| Crystal | Space group | Theory | Calculated VBM–CBM gap [eV] |
|---|---|---|---|
| GeSnO2 | Cmc2_1 | HSE06@PBE | 2.3 |